Lu2Mo2C3 (C2/m), +0.75% biaxial strain in the (001) plane
functional: DFT (r2SCAN)
longest Lu–X distance (X = first-shell neighbor): 2.545 Å
perpendicular strain ε_⊥ along the (001) normal: -0.494 %

Lu₂RhCuGe₄ (Amm2), -3% uniaxial strain along [010]
functional: DFT (r2SCAN)
longest Lu–X distance (X = first-shell neighbor): 3.481 Å
mean ε_trans: 0.910 %